DFT results

rhombohedral Ag2 Cl6 Sn1 (space group R-3); r2SCAN+rVV10; shear modulus: 10 GPa; Young's modulus: 25 GPa
tetragonal Cr1 F3 O1(120) (space group P4$_{1}$); r2SCAN+U+rVV10; surface energy: 0.3 J/m²
hexagonal Al4 As6 O21 (space group P-62c), neutral oxygen vacancy defect (Vac$_\text{O}$), O-rich; DFT-r2SCAN; formation energy: 1.7 eV
monoclinic In2 La4 Se7(001) (space group P2$_{1}$/m); r2SCAN+rVV10; ionization energy: 6.0 eV
orthorhombic Cd1 In2 S4(011) (space group Imma); DFT-r2SCAN (remark: perhaps lowered by a distortion); surface energy: 0.5 J/m²
cubic Hf1 Pt1 Sn1 (space group F-43m), neutral platinum vacancy defect (Vac$_\text{Pt}$), Pt-rich; DFT-r2SCAN; formation energy: 4.1 eV
ZrPtGe (space group P-6m2), (0001) surface; DFT-r2SCAN (remark: perhaps lowered by a distortion); surface energy: 1.1 J/m²
wurtzite MgTe (space group P63mc), Li on Mg's site; r2SCAN+rVV10, against HSE06's band edges; dopant acceptor level above the valence-band top: 0.75 eV; defect's deepest level, from the nearer band edge: 0.75 eV